{"compound": "pristine TiN(100)", "system": "tricarbonyl(2,3-dimethylbutadiene)ruthenium adsorbed on a full inhibitor layer of 3-hexyne (bound by hexyne → C6H9* + ½ H2; 2.8 per nm²), 1.78 nm² supercell", "method": "transition-state theory on optB88-vdW//r2SCAN+rVV10", "remark": "not checked against measurements; its electronic state is in doubt; with estimated vibrations", "lg(k_des/s⁻¹), molecular desorption, T = 150 °C": 10.8, "lg(k_des/s⁻¹), molecular desorption, T = 250 °C": 12.5}
{"compound": "the gas-phase abstraction NbBr5 + H → NbBr4 + HBr", "method": "ωB97X-D3(BJ)", "ΔS of reaction at 1 bar and 298 K [J/(mol K)]": 55.4, "ΔZPE of reaction [kJ/mol]": 13.1}
{"compound": "Si2CN4", "space_group": "Aea2", "system": "interstitial B", "method": "r²SCAN", "remark": "the spin is unsure; a lower state may be missing", "B local moment for q = 0 (PAW sphere) [μ_B]": 0.03, "B local moment for q = -2 (PAW sphere) [μ_B]": 0.13}
{"compound": "bare Co(0001) surface", "system": "ordered monolayer of the thiol C12H23F3S (R-SH → RS* + ½ H2, R = 12,12,12-trifluorododecyl), areal density 3.17 nm⁻², 1-molecule supercell", "method": "r2SCAN+rVV10 on rev-vdW-DF2 geometries", "remark": "this kind of calculation missed its lab check; such changes were mostly too negative", "change in work function after coating (Δφ) [eV]": -1.01}
{"compound": "the reaction MoF6* + SiCl3* → MoF5* + SiCl3F* on Si-terminated tetragonal MoSi2(112)", "method": "rev-vdW-DF2", "remark": "this method puts whole depositions too far uphill", "energy change of the surface reaction, each species adsorbed on its own [eV]": 0.02}
{"compound": "Be,O-codoped wurtzite GaN with 2.08% of the cation sites occupied by Be and 2.08% of the anion sites by O", "system": "zero stress, single Ga47BeN47O SQS, homogeneous polarization switching via the nonpolar h-BN-like phase", "method": "r2SCAN+rVV10", "remark": "this method missed its lab check; real films switch at far lower fields", "forward intrinsic coercive field (maximum-slope estimate from the switching path) [MV/cm]": 39.0, "backward-switching intrinsic E_c, from the steepest gradient of the energy–polarization path [MV/cm]": 39.2}
{"compound": "Co_2 cluster on the clean GaAs(110) surface", "system": "lowest energy found, reactions with the surface allowed", "method": "r2SCAN+rVV10", "remark": "an atom lies within the surface; it reacts with the surface, and a lower structure may well be missing", "minimum intra-cluster Co-Co bond length [Å]": 2.48, "minimum distance to surface Ga atoms [Å]": 2.36, "sum of the Bader charges of the cluster atoms [e]": 0.53, "net spin magnetization of the cluster by Hirshfeld partitioning [μ_B]": 3.7, "E_adh (vs. isolated cluster at its as-adsorbed geometry, positive if bound) [eV]": 5.13}
{"compound": "H_i in the interfacial region of SiO2 on Si(110)", "system": "5.2 Å into the amorphous SiO2 from interface 2, bonded to 1 O at charge +1, bonded to 1 Si at charge -1, Fermi level at the VBM of Si, against H2 molecules", "method": "r²SCAN", "remark": "one site in one model; not checked against measurements", "ΔE_f, charge state +1 [eV]": 1.07, "ΔE_f, charge state -1 [eV]": 2.68}
{"compound": "the gas-phase reaction RuOF3 → RuF3 + O", "method": "ωB97M(2)//PBE0-D3(BJ)", "remark": "not checked against measurements", "298 K enthalpy of reaction [kJ/mol]": 424.3}
{"compound": "ion-pair production in the gas phase (e + GeF(OH)3 → GeF(OH)2⁺ + OH⁻ + e)", "method": "ωB97M-V//ωB97X-D3(BJ)", "remark": "not checked against measurements", "0 K thermochemical limit for the reaction [eV]": 11.10}
{"compound": "reactant complex of the gas-phase abstraction Ru(cymene)(tmm) + H → Ru(cyclo[C(C(CH3)2)CHCHC(CH3)CHCH])(tmm) + H2", "system": "doublet; cymene: p-cymene, tmm: trimethylenemethane", "method": "ωB97X-D3(BJ)", "relative entropy at 298 K and 1 bar (vs. separated reactants) [J/(mol K)]": -66.6, "Hirshfeld group charge Q of the atoms originating from the first reactant [e]": -0.02, "spin density summed over the first reactant's atoms": 0.04}
{"compound": "Al adatom on Al/Y-terminated D019 Al3Y(10-10)", "system": "unreconstructed surface, lowest-energy termination", "method": "PBEsol + transition-state theory with r2SCAN vibrations", "remark": "the same calculation in r2SCAN missed its lab check on pure metals' adatoms", "log10 D_defect (cm²/s) at 300 °C, ⊥ [001]": -21.4, "common logarithm of the surface mass-transport product δD (cm³/s) across [001] in stoichiometric material at 100 °C": -44.0, "common logarithm of the surface mass-transport product δD (cm³/s) across [001] in stoichiometric material at 300 °C": -31.6, "common logarithm of the surface mass-transport product δD (cm³/s) across [001] in stoichiometric material at 400 °C": -28.2}
{"compound": "interstitial O2 molecule in amorphous In-Ga-Zn oxide (In:Ga:Zn = 2:1:2)", "system": "cavity-adjacent site, triplet η¹-O2 when q = 0, terminal O not metal-coordinated, bound O at r(Zn–O) = 2.44 Å, E_C − E_F = 0, relative to O2(g)", "method": "HSE06 (relaxed in HSE06)", "remark": "a learned potential made the glass; not checked against measurements, and a related check on crystals missed; without dispersion; one site in one model; includes a lasting rearrangement of the glass", "ΔE_f (charge -1) [eV]": 0.30, "ΔE_f (charge -2) [eV]": 0.12}
{"compound": "amorphous Zr61Ni39 with one Ni atom replaced by Cu", "system": "mean across local environments, one per site", "method": "RPBE on r2SCAN geometries", "remark": "the same calculation in r2SCAN missed its lab check; a learned potential made the glass; only 2 sites gave a value; sites were chosen for an easy hop of the host's atom", "activation energy of the vacancy hop relative to that of Ni itself (difference in barriers minus vacancy binding) [eV]": -0.03}
{"compound": "H_i in a-Ga-Zn-O (Ga:Zn = 5:1)", "system": "charge +1, hydroxyl O bonded to Ga at 1.90 and 1.90 Å, next O at 2.42 Å from H", "method": "r²SCAN", "remark": "a learned potential made the glass; this method's wavenumbers just missed their lab check", "O-H stretching vibration wavenumber without anharmonic correction [cm^-1]": 3692, "oxygen–hydrogen bond length [Å]": 0.969, "Bader charge of the hydrogen atom [e]": 0.63}
{"compound": "amorphous In-Ga-Zn oxide (In:Ga:Zn = 1:3:2)", "system": "Zn atom (neighbours O at 1.90, 2.01, 2.08 and 2.20 Å; nearest metal Zn at 3.04 Å; 3.81 Å from the defect) at an O vacancy (charge +2; the missing O was bonded to 3 Ga; nearest metals Ga at 1.7 Å, Ga at 1.9 Å, Zn at 3.1 Å, Zn at 3.3 Å and Ga at 3.4 Å)", "method": "HSE06 on r2SCAN geometries", "remark": "such values missed their lab check; a learned potential made the glass; includes a lasting rearrangement of the glass", "⁶⁷Zn C_Q [MHz]": 40.1, "EFG asymmetry parameter η": 0.38}